Task: estimate the DFT (PBEsol) result for Ba2NF (R-3m) (at 6 GPa).
Answer: minimum optical phonon frequency ω_min at the Γ point (imaginary modes negative) 53.58 cm^-1

Task: estimate the SG4 result for CsInSe2 (I-4m2) (on the lattice of CsInTe2).
Answer: minimum optical phonon frequency ω_min at the Γ point (imaginary modes negative) 27.43 cm^-1